First-principles data

r2SCAN run on NbNiIn (F-43m) finished: In 5p electron count per atom (filled states) = 2.4, occupied In 5p band centre relative to the VBM = -2.44 eV
r2SCAN run on AgCuSe (Pnma) finished: Ag 4d electron count per atom (filled states) = 9.9, occupied Ag 4d band centre relative to the VBM = -4.62 eV, Cu 3d electron count per atom (filled states) = 9.8, occupied Cu 3d band centre relative to the VBM = -2.50 eV, Se 4p electron count per atom (filled states) = 4.9, occupied Se 4p band centre relative to the VBM = -4.05 eV